Calculated properties

formula, space group, case, theory, remark, result
AgSn₂Sb₃, Cc, "V_Sn⁰ (site 1 of 2), 36-atom cell", PBEsol, doubtful: a label or description may not fit the structure that was computed, mean outward shift of the defect site's first shell of neighbours -0.677 Å
Au₃TaSe₄, P4̄3m, "V_Ta⁰, 32-atom cell", r2SCAN, -, mean outward shift of the defect site's first shell of neighbours 0.490 Å; largest shift of a host atom 0.805 Å
Pb₂CdSe₂Te, Immm, "V_Te⁰, 30-atom cell", r2SCAN, -, mean outward shift of the defect site's first shell of neighbours -0.091 Å; largest shift of a host atom 0.274 Å
LaCoIn₅, P4/mmm, "In_Co⁰, 28-atom cell", r2SCAN, -, mean outward shift of the defect site's first shell of neighbours 0.197 Å; largest shift of a host atom 0.202 Å
CdCoC₂O₆, R3̄, "Cd_Co⁰, 40-atom cell", PBEsol, -, mean outward shift of the defect site's first shell of neighbours 0.141 Å; largest shift of a host atom 0.158 Å
Fe2CoSnN, P4/mmm, "neutral N-on-Sn antisite, 30-atom cell", PBEsol, -, mean outward shift of the defect site's first shell of neighbours -0.151 Å; largest shift of a host atom 0.838 Å
In₅AlAs₄Sb₂, P1, "V_As⁰ (site 4 of 4), 24-atom cell", r2SCAN, -, mean outward shift of the defect site's first shell of neighbours -0.160 Å; largest shift of a host atom 0.677 Å
BaTiN₂, P4/nmm, "V_N⁰ (4-fold site), 32-atom cell", r2SCAN, -, mean outward shift of the defect site's first shell of neighbours 0.096 Å; largest shift of a host atom 0.143 Å
FeIr3Zn2, Cmmm, "neutral Zn vacancy (site 1 of 3), 36-atom cell", r2SCAN, -, mean outward shift of the defect site's first shell of neighbours -0.107 Å; largest shift of a host atom 0.136 Å
KBPO₄F, Cc, "V_F⁰, 48-atom cell", HSE06, -, mean outward shift of the defect site's first shell of neighbours -0.016 Å; largest shift of a host atom 0.090 Å
ordered In₀.₅Ga₀.₅P₀.₅As₀.₅, R3m, "V_As⁰ (site 2 of 4), 48-atom cell", r2SCAN, -, mean outward shift of the defect site's first shell of neighbours -0.251 Å; largest shift of a host atom 0.443 Å
V6WMo, P4/mmm, "neutral V vacancy (site 3 of 3), 32-atom cell", r2SCAN, -, mean outward shift of the defect site's first shell of neighbours -0.116 Å; largest shift of a host atom 0.124 Å
BeNi₂Si, P4/mmm, "V_Si⁰, 32-atom cell", r2SCAN, -, mean outward shift of the defect site's first shell of neighbours -0.015 Å; largest shift of a host atom 0.072 Å
ordered ZnS₀.₆₂₅Se₀.₃₇₅, R3m, "V_Se⁰ (site 3 of 3), 48-atom cell", r2SCAN, -, mean outward shift of the defect site's first shell of neighbours -0.322 Å; largest shift of a host atom 0.526 Å
Zr2Ta3C5, I4/mmm, "neutral Ta vacancy (site 1 of 2), 50-atom cell", r2SCAN, -, mean outward shift of the defect site's first shell of neighbours 0.093 Å; largest shift of a host atom 0.195 Å
Hf₂MoN₃, P6̄m2, "Hf_Mo⁰, 48-atom cell", r2SCAN, -, mean outward shift of the defect site's first shell of neighbours 0.044 Å; largest shift of a host atom 0.050 Å
K2TiRuO6, Fm-3m, "neutral O vacancy, 40-atom cell", r2SCAN, -, mean outward shift of the defect site's first shell of neighbours 0.138 Å; largest shift of a host atom 0.173 Å
Y2Pt3AlSi4, P-4m2, "neutral Pt-on-Y antisite, 30-atom cell", r2SCAN, -, mean outward shift of the defect site's first shell of neighbours 0.003 Å; largest shift of a host atom 0.166 Å
Ir2Zn2Ga, P4/mbm, "neutral Zn vacancy, 30-atom cell", r2SCAN, -, mean outward shift of the defect site's first shell of neighbours -0.017 Å; largest shift of a host atom 0.136 Å
Cs₂SrMgBi₂, P4̄m2, "Sr_Cs⁰, 24-atom cell", r2SCAN, -, mean outward shift of the defect site's first shell of neighbours -0.063 Å; largest shift of a host atom 0.187 Å
SnGe₂C, P6̄m2, "V_Ge⁰ (next to 4 Ge), 32-atom cell", r2SCAN, -, mean outward shift of the defect site's first shell of neighbours -0.269 Å; largest shift of a host atom 0.377 Å
Cs₂NbClI₅, I4mm, "V_I⁰ (site 1 of 2), 36-atom cell", r2SCAN, -, mean outward shift of the defect site's first shell of neighbours 0.507 Å; largest shift of a host atom 0.507 Å
PtNi₃GeSi₃, R3, "V_Ge⁰, 32-atom cell", r2SCAN, -, mean outward shift of the defect site's first shell of neighbours -0.037 Å; largest shift of a host atom 0.206 Å
TiTaW₂, F4̄3m, "V_W⁰ (next to 4 Ti and 4 W), 32-atom cell", r2SCAN, -, mean outward shift of the defect site's first shell of neighbours -0.087 Å; largest shift of a host atom 0.201 Å